[r²SCAN] Ag in #225, under uniaxial tension along [100], all other stress components relaxed (remark: past the first instability in r2SCAN): interatomic distance for the most elongated Ag–Ag neighbor pair under 42.5% tensile strain = 3.494 angstrom
[r2SCAN with half a core hole] amorphous In-Ga-O with In:Ga = 3:1, O atom (neighbours Ga at 1.82 Å (which has 5 O), Ga at 1.96 Å (6 O), In at 2.13 Å (6 O), In at 2.38 Å (6 O)), quenched, defect-free, sample ID 8, 1 eV broadening applied, energy calibrant: measured ZnO peak (remark: not checked against measurements; a learned potential made the glass): maximum cross-section σ_max of the 1st of 3 O K-edge absorption peaks = 0.83 Mb, absolute height of the 2nd of 3 peaks in the oxygen K-edge absorption spectrum = 1.08 Mb, photoabsorption cross-section σ at the 3rd of 3 O K-edge peaks = 0.94 Mb
[RPBE on rescaled rev-vdW-DF2 geometries] one substitutional bromine atom on the titanium sublattice 2.8 Å beneath the Si/Ti-terminated (131) facet of TiSi2 in the C54 structure, Br relaxes to an off-site position, axes chosen so that a < b < c (remark: the same calculation in rev-vdW-DF2 missed its lab check on pure metals; a host atom moved far off its site; metastable, as a structure with a displaced host atom lies over 1 eV lower; reference state: a host atom moved far off its site; reference state: metastable, as a structure with a displaced host atom lies lower): energy change on moving the impurity to this site from an equivalent site 4.6 Å below the surface = -0.17 eV
[r²SCAN] monoclinic ZrO2, palladium at the zirconium position, spin state with total moment 1 μB for defect charge -1 and 0 μB for defect charge -2, metastable form of the defect at charge -1 (remark: the carrier changes its orbital on the way; from an extrapolated curve; such barriers missed their lab check, and real ones can be far lower): height of the crossing point above the initial-state minimum in the configuration coordinate diagram, electron capture at q = -1 = 0.28 eV
[r2SCAN+rVV10] FeCl2(s) in C2/m, etch reaction FeCl2(s) + CH4(g) → FeCl(CH3)(g) + HCl(g): overall reaction energy per atom removed = 4.18 eV
[r2SCAN with semicore states] a-InGaZnO (In:Ga:Zn = 3:1:1), O atom (bonded to 4 In at 2.14 to 2.24 Å), pristine structure from quench run 6 (remark: such values missed their lab check; a learned potential made the glass): C_Q(¹⁷O) = -1.72 MHz
[r²SCAN] HfZrO4 in Pc, N on O's site next to Sr on Hf's site, polar orthorhombic phase, Hf and Zr in alternate (001) planes, charge -1, on the O site with 2 Hf at 2.12 to 2.24 Å and 2 Zr at 2.15 to 2.26 Å, atom: N with 1 O at 1.53 Å, 1 Hf at 2.12 Å, 2 Zr at 2.12 to 2.37 Å and 1 Sr at 2.53 Å, part of the defect: ground-state Bader charge of N = -0.95 e
[r2SCAN ΔSCF on r2SCAN+rVV10 geometries] bare, unpassivated NiSi(010) (space group No. 62, Pnma setting, b shortest), N atom (bonded to 2 C and Hf) of intact adsorbed Hf(NEtMe)4, θ = 0.44 nm⁻² (remark: not checked against measurements; the thin slab distorts; the surface is metastable, as it has a lower form): initial-state part of the N 1s shift (relative to N bonded to 2 C and Hf in gaseous Hf(NEtMe)4, after adding the adsorbate-free surface's work function) = 2.25 eV
[optB88-vdW//rev-vdW-DF2] AlH(N(CH3)2)2/Al-terminated NiAl(100) (remark: the same calculation in rev-vdW-DF2 missed its lab check on binding energies): harmonic-oscillator adsorption free energy at 10 Pa, 200 °C = -1.96 eV, harmonic-oscillator adsorption free energy at 10 Pa, 300 °C = -1.64 eV, harmonic-oscillator adsorption free energy at 10 Pa, 400 °C = -1.32 eV
[r²SCAN] (100) silicon substrate, originally bare with buckled dimers in a p(2×2) pattern, that has taken up 3.4 × 10¹⁴ Br atoms cm⁻², recoil ejection of SiBr from the surface, center-of-mass impulse on SiBr along the outward normal, with its Si atom 2.08 Å below the highest atom and 3 Si-Si bonds to the substrate, cell area 1.18 nm², T = 0 K (remark: Bader's method divides the host's own bonds unreliably): initial Bader charge of the Si recoil atom = 0.64 e, average net atomic charge (Bader) per Si atom bonded to it before the recoil is applied = 0.18 e
[RPBE on r2SCAN geometries] NbAl3 in #139, rhenium diffusion via vacancies, Re_Al + V_Al start, lowest-energy pair with Re on the Nb site, rich limits from the elemental phases or spontaneous vacancy formation, competing phases ignored (remark: the same calculation in r2SCAN missed its lab check; an upper bound; diffusion in real samples may be far faster): diffusion activation energy at the equilibrium vacancy concentration under Nb-rich conditions = 2.26 eV, diffusion activation energy at the equilibrium vacancy concentration under Al-rich conditions = 2.82 eV
[RPBE//rev-vdW-DF2] dissociation of adsorbed SiBr2I to adsorbed SiBrI and Br on Sc/Si-terminated ScSi(010) (unit cell with c < a < b) (remark: not checked against measurements): reaction energy with each species adsorbed separately = -1.14 eV
[PBEsol on rescaled r2SCAN geometries] added oxygen atom in amorphous Ru46W28N26, one amorphous cell, bottleneck saddle of the minimum-barrier percolation path, W 1.95 Å, Ru 1.98 Å, Ru 2.00 Å nearby, zero-point energy excluded (remark: not checked against measurements; the glass itself settled at a site, which makes this unsure; a most stable site has a host atom moved to another place, and a lower one may have been missed; for H in metallic glasses such barriers are mostly above the measured ones; a learned potential made the glass): diffusion barrier = 2.24 eV
[RPBE ΔSCF on r2SCAN+rVV10 geometries] TiN(111) slab capped by a complete O plane in place of the next N plane, with one O–H bond per three capping O atoms, Cl atom (in Cl5Si2; bonded to Si; one of 5 alike) of the adsorbed product of the step O-H* + Si2Cl6 → O-Si(SiCl3)Cl2* + HCl (SiCl3 = trichlorosilyl), θ = 1.08 nm⁻² (remark: its lab check passed, but had no case like this; an idealized termination; the product may have lower forms; the hole is probably overscreened in this small cell; a charge-transfer final state, so the main line may lie higher): EB(Cl 2p3/2) (EF = 0, calibrated to one experimental line) = 200.49 eV
[r2SCAN ΔSCF] (010)-oriented monoclinic HfO2 between two (001)-oriented TiN electrodes with O added at an areal density of 7.5 nm⁻², O atom (bonded to 3 Hf at 2.06 to 2.17 Å; 2.7 Å from the defect's centre; 4.7 Å into the monoclinic HfO2(010) from the electrode's outer plane) at Ti on Hf's site (2.9 Å into the monoclinic HfO2(010) from the electrode's outer plane) in a stack (remark: atoms' shifts narrowly missed their lab check; one small model of the interface; the shift's zero is unsure by a few tenths of an eV): ΔEB(O 1s) with respect to the mean EB 3 to 5.5 Å from the metal in monoclinic HfO2(010) without the defect = -0.38 eV
[r2SCAN+rVV10] tetragonal (P42/nmc) ZrO2 with Ca on 6.25% of the cation sites and compensating vacancies on 3.12% of the O sites, clamped to the polar phase's (111) plane at 0% biaxial strain, in its own lowest orientation, one quasi-random Zr30Ca2O62 cell (remark: not checked against measurements): min(apc, bpc, cpc) = 5.115 angstrom, bpc (apc ≤ bpc ≤ cpc) = 5.123 angstrom, length of the longest pseudocubic cell edge = 5.162 angstrom
[r2SCAN+rVV10] bare GaN (10-10) substrate, C atom (bonded to 3 H and C; C-C 1.53 Å; one of 3 alike) of intact adsorbed SiH3(NiPr2), θ = 1.01 nm⁻² (remark: at best metastable, as a reacted form is lower): bond distance R(C–H) = 1.09 angstrom, vertical distance above the highest heavy atom of the adsorbate-free surface = 3.7 angstrom
[rev-vdW-DF2] reaction Al(CH3CH(CH2)CH3)(Cp)* → Al(CH3CH(CH2)CH3)* + (Cp)* on Al/Cu-terminated η2-CuAl(001) (axes b < c < a) (remark: this method puts whole depositions too far uphill): reaction energy with each species adsorbed separately = -0.43 eV
[HSE06] interstitial C near the interface of SiO2 on 4H-SiC(1-100), 6.2 Å into the 4H-SiC from interface 2, bonded to 1 C + 2 Si at charge +2, bonded to 4 Si at charge -2 (remark: one site in one model; the defect moves or rebonds away from this site): net magnetic moment (spin only) in charge state -2 = 0.00 Bohr magnetons, shortest interatomic distance from the C atom to a bonded neighbour, Si, charge state -2 = 1.790 angstrom, intrinsic atomic orbital charge, C atom, q = -2 = -1.08 e
[HISS] N-decorated V_S near the interface between amorphous SiO2 and monolayer MoS2, at a depth of 1.5 Å in single-layer MoS2 from interface 1 (remark: one site in one model; the same calculation in HSE06 missed its lab check): trap level Et(0/-1) measured from EV of the MoS2 monolayer = 0.80 eV
[ωB97X-D3(BJ)] gas-phase ligand-exchange TS for RhCl3 + GeH4 → RhHCl2 + GeH3Cl, singlet channel, step 2 out of 2: Rh–Cl separation for the bond that undergoes scission in the reaction = 2.32 angstrom, Rh-Cl Mayer bond order (bond broken by the reaction) = 0.70, Ge–H separation for the bond that undergoes scission in the reaction = 2.29 angstrom, Ge-H Mayer bond order (bond broken by the reaction) = 0.07, Rh-H internuclear distance for the bond formed in going from reactants to products = 1.49 angstrom, rhodium-hydrogen bond order from Mayer analysis for the bond that the reaction forms = 0.87
[r2SCAN+rVV10] antipolar orthorhombic (Pbca) HfO2 with Gd on 6.25% of the cation sites and compensating vacancies on 1.56% of the O sites, clamped to the polar phase's (001) plane at -1% biaxial strain, in its own lowest orientation, one quasi-random Hf30Gd2O63 cell (remark: not checked against measurements): min(apc, bpc, cpc) = 4.986 angstrom, bpc (apc ≤ bpc ≤ cpc) = 5.105 angstrom, length of the longest pseudocubic cell edge = 5.198 angstrom
[r2SCAN+rVV10] amorphous As2Se3, reaction As-Se + HCl → As-Cl + H-Se of one molecule with one As-Se bond, lowest found in a search over such bonds (remark: this method missed its lab check on reaction energies; a learned potential made the glass): ΔrE relative to the infinitely separated molecule and glass, negative if exoergic = -0.27 eV
[RPBE//r2SCAN+rVV10] bare (0001) surface of α-Al2O3, reaction AlMe2* → AlMe* + Me* (further dissociation; following AlMe3 → AlMe2* + Me*; the grafted Al is bonded to three O of the surface), slab model with a 1.37 nm² lateral cell (remark: not checked against measurements; other bonds change too): reverse activation barrier Ea(rev) = 0.55 eV